Simulation summary

1. amorphous In-Ga mixed oxide with a molar In-to-Ga ratio of 3:1, O atom (of a hydroxyl; neighbours In at 2.25 Å (which has 6 O), In at 2.25 Å (6 O), In at 2.63 Å (6 O); H at 0.972 Å; 0.97 Å from the defect) at interstitial H (charge +1; as a hydroxyl; nearest metals Ga at 2.5 Å, In at 2.5 Å, In at 2.6 Å, In at 2.6 Å and In at 3.1 Å): r2SCAN with a full core hole (remark: such values missed their lab check; a learned potential made the glass) change in oxygen K-edge X-ray absorption onset energy from that of the same atom without the defect 2.18 eV, O K-edge XANES centroid shift (same atom, with defect minus without) 1.07 eV